{"formula": "Zr3Si2 on a Si(001) substrate, with segregated As", "xc": "r²SCAN with HSE06 band edges", "remark": "this method failed its lab check", "electron barrier [eV]": 0.21, "hole barrier [eV]": 0.91}
{"formula": "amorphous Si0.9Sr0.1O1.9 on a GaN substrate", "xc": "r²SCAN with hybrid band edges", "remark": "a learned potential made the glass; this method failed a lab check: barrier for electrons", "electron barrier [eV]": 4.001}